First-principles data

compound	space group	system	functional	remark	result
low quartz (SiO2)	-	B atom occupying a Si lattice site, charge +1, spin 1, about C2 symmetry, nucleus: Si with 4 O at 1.59 to 1.69 Å, 1.69 Å from the atom with the most spin, mean of 2 alike	PBEsol on HSE06 geometries	a lower, rearranged state exists; HSE06, which gave the structure, may spread the hole too far	net spin on the atom (in its Voronoi cell) -0.005 electrons
oxygen vacancy near the a-HfO2/a-InGaZn4O7 interface	-	0.9 Å into the amorphous InGaZn4O7 from interface 2, total charge 0, reaction: the O vacancy + H2 → 2 H on its cations	DFT-r2SCAN	one path at one site in one model; not checked against measurements	energy of the initial state relative to the neutral site alone and H2 in the gas 0.66 eV; energy of the final state relative to the neutral site alone and H2 in the gas 0.29 eV
amorphous InGaZnO4 of low density (5.53 g/cm³)	-	O atom (neighbours In at 2.03 Å (which has 4 O), In at 2.07 Å (5 O), In at 2.18 Å (6 O); 3.32 Å from the defect) at an O vacancy (charge +1; the missing O was bonded to 2 In and 2 Zn; nearest metals In at 1.9 Å, In at 2.2 Å, Zn at 2.4 Å, Zn at 3.1 Å and Zn at 3.6 Å)	LAK on r2SCAN geometries	not checked against measurements; a learned potential made the glass; this form is never the stable one in HSE06	isotropic ¹⁷O hyperfine coupling -18.9 MHz; principal ¹⁷O hyperfine value (smallest in size) -10.2 MHz; principal ¹⁷O hyperfine value (middle in size) -10.5 MHz; principal ¹⁷O hyperfine value (largest in size) -36.1 MHz
bare Cu(111) versus methylated amorphous SiO2 (a model of SiOCH), with 2.8 Si-CH3 and 1.4 OH per nm²	-	initial uptake of bis(ethylcyclopentadienyl)ruthenium after the inhibitor 2,2,6,6-tetramethyl-3,5-heptanedione (enol) (100 Pa; a layer with a one-molecule gap in each cell wherever it stays), precursor at 10 Pa	transition-state theory on r2SCAN+rVV10 (no better than guessing on published processes)	this method missed its lab check on sticking probabilities; first steps on ideal surfaces, not a film's selectivity; one patch of a glass that a learned potential made; the limits are for a further step that takes 1 s or no time; the slab may have a lower form; this approach missed its lab check on selectivity; uptake on Cu(111) may be too high; uptake on SiOCH may be too high	lower limit of log10 of the uptake rate on Cu(111) over that on SiOCH (150 °C) 11.9; upper limit of log10 of the uptake rate on Cu(111) over that on SiOCH (150 °C) 15.8
GaN, layered hexagonal, buckling suppressed by constraint, In dopant on 33.3% of cation sites	-	cell and ions relaxed to zero stress, single Ga32In16N48 SQS cell	HSE06 on r2SCAN+rVV10 geometries	not checked against measurements	energy relative to the wurtzite phase 428.8 meV per formula unit
the reaction CH3C(C)CH2* → CH3C(C)CH* + H* on W(110)	-	-	optB88-vdW//rev-vdW-DF2	the same calculation in rev-vdW-DF2 missed its lab check	activation barrier from the adsorbed reactant 0.43 eV
AlN	#186	ordered alloy with As substituting for 1 of 8 N atoms, wurtzite-type, uncharged Al8N7As cell in space group P3m1, [0001] tensile loading with all other stresses relaxed to zero	DFT-r2SCAN	-	strain energy (at 11.2% tensile strain) 125.8 meV/atom; strain energy (at 11.9% tensile strain) 137.9 meV/atom
AsH2(tBu) adsorbed on hydroxylated α-Al2O3(0001), with 15.3 bridging OH per nm²	-	molecularly adsorbed at 0.73 per nm²	RPBE-D3//r2SCAN+rVV10	not checked against measurements	adsorption energy (negative if bound) -0.53 eV
β-ZrF4(100) with one extra ZrF4 unit	-	added Zr atom (originally bonded to 6 F) carrying 2 C2H5 (the surface has 2 F fewer), surface unit cell of 1.54 nm²	r2SCAN+rVV10	-	Bader charge of the Zr atom 2.40 e; total Bader charge of the ligands -0.74 e; outward displacement of the Zr atom 0.04 Å; length of the Zr atom's shortest bond to the surface 2.11 Å; number of the Zr atom's remaining bonds to the surface 4
the gas-phase dissociative ionization e⁻ + AsH2(OEt) → AsH2⁺ + OEt + 2 e⁻	-	-	r2SCAN-D4//ωB97X-D3(BJ)	not checked against measurements; a structure keeps a stray imaginary mode	thermochemical threshold energy at 0 K 12.25 eV
hydroxylated monoclinic HfO2(-111), with 2.3 terminal OH and 2.3 bridging OH per nm²	-	Br atom (in Br3Hf; bonded to Hf) of the adsorbed product of the step O-H* + HfBr4 → O-HfBr3* + HBr, coverage 0.76 per nm²	r2SCAN+rVV10	the product may have lower forms	bond length Br-Hf 2.51 Å; height above the adsorbate-free surface's top heavy atom 2.7 Å
a-In2O3	-	hydroxyl's O at interstitial H (charge +1)	r2SCAN with half a core hole	such values missed their lab check; a learned potential made the glass; some sites aren't minima in HSE06; some sites include a lasting rearrangement of the glass	shift of the centroid of the O K-edge absorption (relative to the same atom without the defect, mean over 16 sites) 1.57 eV; shift of the centroid of the O K-edge absorption (relative to the same atom without the defect, lowest of 16 sites) 1.15 eV; shift of the centroid of the O K-edge absorption (relative to the same atom without the defect, highest of 16 sites) 2.20 eV; scatter (1σ) of the shift of the centroid of the O K-edge absorption (over 16 sites) 0.29 eV; shift of the centroid of the O K-edge absorption (relative to the same atom without the defect, mean over the 4 sites where it's bonded to 2 In) 1.66 eV; shift of the centroid of the O K-edge absorption (relative to the same atom without the defect, mean over the 11 sites where it's bonded to 3 In) 1.54 eV
orthorhombic Sb2Se3	Pnma	Y on Sb's site, on the 4c site with 6 Se neighbours at a mean 2.95 Å	r2SCAN+rVV10	-	distance from the Y atom to its nearest neighbour, Se (charge +2) 2.86 Å; displacement of the Y atom from the lattice site (charge +2) 0.71 Å; distance from the Y atom to its nearest neighbour, Se (charge 0) 2.88 Å; displacement of the Y atom from the lattice site (charge 0) 0.39 Å; distance from the Y atom to its nearest neighbour, Se (charge -2) 2.85 Å; displacement of the Y atom from the lattice site (charge -2) 0.41 Å
a-HfO2/a-Al2O3 stack	-	Hf atom (bonded to 5 O at 2.01 to 2.26 Å; 2.0 Å from the defect's centre; 2.1 Å into the amorphous HfO2 from the interface) at an O vacancy (charge +1; spin moment 1 μB; 3.1 Å into the amorphous HfO2 from the interface) in a stack	r2SCAN ΔSCF on HSE06 geometries	atoms' shifts narrowly missed their lab check; one small model of the interface; the mean of any spin-split line; the frozen core made Hf's shifts 21% too large in test molecules	core-level Hf 4f binding-energy shift (relative to the same atom without the defect) 0.19 eV
Mo at the Σ5 (001) twist grain boundary in fcc Rh	-	one solute atom per 0.72 nm²	DFT-PBEsol	only its sign in r2SCAN was checked against measurements	Rice-Wang change in the work of separation per solute atom (negative if embrittling) (solute at its most stable site on either fracture surface) -0.18 eV
otherwise H-covered Ge(110)	-	band of the antisymmetric deformation of GeH3 bonded to Ge (2 modes per cell) at the reacting site before the step GeH3* → GeH* + H2(g) (at two bonded surface atoms (Ge-GeH3 and Ge-H)), 1.4 nm² cell	DFT-PBEsol	-	harmonic wavenumber (intensity-weighted mean) 834 cm-1